Simulation summary

a-InGaZnO₄ (cooling rate 270 K/ps), O atom (bonded to 2 In and 2 Zn; 2.95 Å from the defect) at an O vacancy (charge 0; the missing O was bonded to 2 In and 1 Ga; nearest metals Ga at 1.1 Å, In at 2.0 Å, In at 3.0 Å, Zn at 3.2 Å and In at 3.6 Å) by r2SCAN (remark: not checked against measurements; a learned potential made the glass; includes a lasting rearrangement of the glass; with the core hole its sign may differ) => initial-state O 1s binding-energy shift (relative to its element's mean in the defect-free film) -0.12 eV, initial-state O 1s binding-energy shift (relative to the same atom without the defect) -0.12 eV
SiO2, recoiling O atom, α-quartz structure, bonded to 2 Si, 180-atom cell at 0 K, kicked along [1 -0.75 -0.25 0.2], 66° from pointing at a bonded neighbour, on a line that passes 1.4 Å from the O atom 3.0 Å ahead, one trajectory after a recoil of 17.2 eV by r2SCAN molecular dynamics (remark: may be off, as a trajectory didn't conserve energy well) => kinetic energy of the struck atom (at 29 fs) 2.25 eV, kinetic energy of the struck atom (at 41.4 fs) 1.11 eV, kinetic energy of the struck atom (at 64.2 fs) 0.23 eV, kinetic energy of the struck atom (at 94.18 fs) 0.08 eV, kinetic energy of the struck atom (at 138.39 fs) 0.53 eV, kinetic energy of the struck atom (at 207.98 fs) 0.06 eV
isolated neutral Ne–Sc atom pair, energetically most favorable electronic state identified by scalar-relativistic r2SCAN => energy of the next electron configuration found above the lowest (1.6 Å apart) 0.43 eV, energy of the next electron configuration found above the lowest (1.8 Å apart) 0.20 eV, energy of the next electron configuration found above the lowest (2 Å apart) 0.07 eV, energy of the next electron configuration found above the lowest (2.2 Å apart) 0.01 eV, energy of the next electron configuration found above the lowest (2.4 Å apart) 0.06 eV, energy of the next electron configuration found above the lowest (2.6 Å apart) 0.08 eV
t-Te, Cu in an interstitial position, Δμ_i = 0 for all elements, relative to the elemental phases by HSE06 (remark: an unsure finite-size correction; a lower state may be missing; not checked against measurements) => formation energy with Fermi level in mid gap 0.56 eV, most stable charge with Fermi level in mid gap 1 e, formation energy with Fermi level at valence band top (charge +1) 0.20 eV
amorphous HfO₂ surface bearing 6.7 OH groups per nm², reaction O-H* + InMe3 → O-InMe2* + CH4 (InMe3 = trimethylindium), 1.19 nm² slab cell, gas phase at 10 Pa by transition-state theory on optB88-vdW//r2SCAN+rVV10 (remark: r2SCAN+rVV10 missed its lab check on sticking probabilities; one patch of a glass that a learned potential made) => log10 of the net rate per site in s⁻¹, ignoring competing reactions (150 °C) 4.3, log10 of the net rate per site in s⁻¹, ignoring competing reactions (250 °C) 4.2, log10 of the net rate per site in s⁻¹, ignoring competing reactions (350 °C) 4.0, log10 of the net rate per site in s⁻¹, ignoring competing reactions (450 °C) 3.5
wurtzite GaN, C in an interstitial position by HSE06 => distance from the C atom to its nearest neighbour, N (charge +4) 1.22 Å, distance from the C atom to its nearest neighbour, N (charge +2) 1.16 Å, distance from the C atom to its nearest neighbour, N (charge +1) 1.23 Å, distance from the C atom to its nearest neighbour, N (charge 0) 1.31 Å, distance from the C atom to its nearest neighbour, N (charge -1) 1.39 Å
beta-Si₃N₄, Pt in an interstitial position, charge -2, atom: N with 3 Si at 1.71 to 1.77 Å, 3.0 Å from the defect by r2SCAN => Bader charge of N (ground state) -2.30 e, change in the Bader charge of N (from the perfect crystal) 0.01 e
interstitial C near the interface of SiO2 on the polar faces of 4H-SiC, 0.7 Å into the 4H-SiC from interface 2, the C face, (000-1), of 4H-SiC against SiO2, bonded to 1 C + 3 Si at charge +2, bonded to 1 C + 1 H + 2 Si at charge -2 by HSE06 (remark: one site in one model) => net spin moment (charge state 0) 0.00 μB, length of the C atom's shortest bond, to C (charge state 0) 1.525 Å, intrinsic atomic orbital (IAO) charge of the C atom (charge state 0) -0.78 e
CH₃F* → CH₃* + F* on the Si-terminated C54-TiSi₂(111) surface by r2SCAN+rVV10//rev-vdW-DF2 (remark: the same calculation in rev-vdW-DF2 missed its lab check) => activation barrier from the adsorbed reactant 0.91 eV, energy of the transition state relative to the gas-phase reactant 0.70 eV
clean Mo(110) surface, full inhibitor layer of benzenethiol (bound by PhSH → C6H5* + S* + ½ H2), 1.54 nm² supercell, coverage of 2.0 molecules/nm² by r2SCAN+rVV10 (remark: the first product reacted further; this form may be reached only by further steps) => work function 3.95 eV
single Mo adatom on Cu(110) with both in-plane lattice constants reduced by 3% by transition-state theory on r2SCAN+rVV10 (remark: not checked against measurements; the adatom is metastable, as it's lower once it enters or rearranges the surface; the adatom is partly embedded, or the surface buckles under it; the prefactor is assumed, and may be tenfold off; only a scale, as the barrier is under 3 kT) => rate per path of hopping in the easiest direction (400 °C) 5.4e+11 s⁻¹
gas-phase ion-pair dissociation e⁻ + FeI₃ → FeI₂⁺ + I⁻ + e⁻ by ωB97M-V//ωB97X-D3(BJ) (remark: not checked against measurements; a ground state's spin is unsure) => thermochemical threshold energy at 0 K 7.51 eV